[MEAM (force field)] MoPt (Pmma), -2.4% biaxial strain in the (010) plane: lowest optical phonon frequency at Γ (imaginary shown as negative) = 86.42 cm⁻¹
[r2SCAN] pyrite-type TiO2 (Pa-3): lowest optical phonon frequency at Γ (imaginary shown as negative) = -236.2 cm⁻¹
[SevenNet-l3i5 (machine-learned potential)] P2RhRuSr (I-4m2): lowest optical phonon frequency at Γ (imaginary shown as negative) = 66.04 cm⁻¹
[HSE06] CPb2 (I-4m2): lowest optical phonon frequency at Γ (imaginary shown as negative) = -34.16 cm⁻¹